DFT results

LDA predicts that Al2GeS in I-42d (-1.5% biaxial strain in the (110) plane) has a lowest optical-branch frequency at the BZ center (negative for an imaginary mode) of 88.27 1/cm.

PBEsol predicts that Zn4BeS4Te in R3m (remark: doubtful: the gap is so narrow that the bands may be inverted) has an average electron effective mass of 0.17 m_e.

PBEsol predicts that rubidium lithium zinc sulfide (RbLiZnS2) in C2/c (+4.5% (100) biaxial strain) has an elastic strain energy of 15.21 meV atom⁻¹ and an average in-plane normal stress (+ tensile, − compressive) of 2.380 GPa.

MACE-MPA-0 (machine-learned potential) predicts that intermetallic Zr3Co2In3 in P-62m has a V/N of 19 Å³ per atom.